{"formula": "IrSc3Si3", "sg": "Pnma, orthorhombic", "xc": "r²SCAN", "E_f [eV/atom]": -1.04}
{"formula": "Cu3CsS2", "sg": "C2/m, monoclinic", "xc": "r²SCAN", "mass density [g/cc]": 5.47, "E_hull (compound itself excluded from the hull) [meV/atom]": 51, "cohesive energy [eV/atom]": 3.61}